First-principles data

Calculations on Zr(NEtMe)4 adsorbed on bare GaAs(110) (adsorbed without dissociation, 0.55/nm²) with r2SCAN+rVV10 yield a Bader charge on the adsorbate (net, positive for electron loss) of 0.13 e and an adsorption-induced vacuum level shift of -1.15 eV.
Calculations on O3 adsorbed on the Rh(111) surface with 1.9 preadsorbed Cp ligands per nm² (A = 1.57 nm²) with rev-vdW-DF2 (remark: includes a transfer of charge that depends on the cell, and is probably overstated; an adsorbed state may be short-lived; only a state on top of the layer, and a chemisorbed one may have been missed; it may split as it lands) yield a Bader charge on the adsorbate (net) of -0.53 e, a ΔΦ_ads of 0.90 eV and a harmonic ν_max of the adsorbate of 1023 cm^-1.
Calculations on C2H5 adsorbed on Ru(0001) precovered with 2.9 CH2CHCH2 per nm² (1.02 nm² cell) with rev-vdW-DF2 yield a Bader charge on the adsorbate (net) of -0.30 e, a ΔΦ_ads of -0.13 eV and a harmonic ν_max of the adsorbate of 2989 cm^-1.
With r2SCAN+rVV10, we obtain for EtOH adsorbed on hydroxylated α-Al2O3(1-102), with 4.1 terminal OH and 4.1 bridging OH per nm² (adsorbed without dissociation, 0.82/nm²) a Bader charge on the adsorbate (net, positive for electron loss) of -0.05 e and an adsorption-induced vacuum level shift of -0.38 eV.